Q: What does r²SCAN give for BAlSb2 [R3m] (-0.5% biaxial strain in the (0001) plane)?
A: The D(E) averaged from about 0.2 eV below to about 0.2 eV above EF is 0.022 states/eV per atom, the elastic strain energy is 0.525 meV atom⁻¹ and the ⟨σ∥⟩ (tension positive) is -0.723 GPa.